Au$_{3}$Pb$_{4}$Y$_{4}$Zn in P$\bar{4}$3m
functional: r²SCAN
ΔH$_{f}$: -0.70 eV atom⁻¹

PbPtTe in P2$_{1}$3
functional: r²SCAN
ΔH$_{f}$: -0.42 eV atom⁻¹

BiO$_{3}$Y (0001) in R$\bar{3}$
functional: r²SCAN
remark: with the H2O split
E$_{ad}$ for H$_{2}$O adsorption: -0.55 eV

Ag$_{2}$O$_{3}$ in Fdd2
functional: the study of doping limits (r²SCAN, against HSE06's band edges)
VBM-referenced Fermi energy at the hole-doping limit: 0.67 eV
n-type doping limit (E$_{CBM}$ − E$_{F}$): -1.26 eV